Simulation summary

Calculations on Mg2InN (P63/mmc) with r2SCAN meta-GGA yield a D_calc of 4.35 g/cm3, an energy relative to competing phases of 55 meV/atom, a cohesive energy of 3.22 eV/atom and a density of states at the Fermi energy of 0.26 per eV per atom.
Calculations on MgCd3S4 (P-43m, cubic) with G0W0 with spin-orbit coupling yield a calculated E_g of 3.1 eV.